First-principles data

| Compound | Symmetry | System | Method | Remark | Result |
|---|---|---|---|---|---|
| Mg6CuGa2 | P-62m | - | DFT (r2SCAN) | - | volume 18.9 Å³ per atom |
| InSn7 | I-42m | - | DFT (PBEsol) | - | volume 26.8 Å³ per atom |
| Ruddlesden–Popper Cd2Cl7Cs3 | - | - | SevenNet-0 (machine-learned potential) | without LO-TO splitting | top optical phonon 199 cm⁻¹ |
| Sc2PdAuAg2 | Amm2 | - | BEEF-vdW | - | density of states within about 0.4 eV of the Fermi level 0.497 states/eV per atom; energy of mixing from ScAuAg and ScPdAg in the I4mm structure -2.020 meV/atom |
| InLa7 | Fm-3m | uniaxially strained by +1.5% along [110] | HISS | - | theoretical band gap 0.00 eV |
| Al2B3N5 | I-4m2 | external pressure of 8 GPa | TASK | - | theoretical smallest direct gap 4.404 eV |
| MgPd2Ag | Fm-3m | - | DFT (PBEsol) | - | volume 15.5 Å³ per atom |
| Ba6S5 | C2/m | - | DFT (r2SCAN) | without LO-TO splitting | top optical phonon 208 cm⁻¹ |